Compound & System & Method & Remark & Result \\
\hline
a free-standing (-111) film of 6 cation layers cut from monoclinic (P21/c) HfO2 & bare, doped with 1 La for Hf and 1 F for O per 44 Å² cell, dopants in the outermost cation layer & LDA on r2SCAN+rVV10 geometries & not checked against measurements & solution energy (taking up hexagonal La2O3 and HF and giving off monoclinic HfO2 and H2O) -2.529 eV per La; doping-induced shift of the dopant-side vacuum level relative to the far-side vacuum level -0.95 eV \\
a free-standing (001) film of 6 cation layers cut from polar orthorhombic (Pca21) Hf0.5Zr0.5O2 & polar axis c, Hf and Zr in alternate planes, 1×2 cell, with 2 × (OH⁻ added on the positive face and H⁺ added on the negative face), doped with 1 La for Hf and 1 interstitial H per 53 Å² cell, dopants in the outermost cation layer at the polarization's positive face & r2SCAN+rVV10 & not checked against measurements & ΔE_sol (host + hexagonal La2O3 + H2O → doped host + monoclinic HfO2) -1.954 eV per La \\
vacuum-separated ZrO2 (101) slab containing 6 cation planes and constructed from the tetragonal structure (space group P42/nmc) & Miller indices based on a 3.6 × 3.6 × 5.2 Å unit cell, unpassivated, 2 La_Zr + 1 V_O per 45 Å² cell, La in the first subsurface cation layer & LDA on r2SCAN+rVV10 geometries & not checked against measurements; the doped film is only metastable & energy of solution of lanthanum from hexagonal La2O3, forming monoclinic ZrO2 -0.418 eV per La; doping-induced shift of the dopant-side vacuum level relative to the far-side vacuum level -1.15 eV \\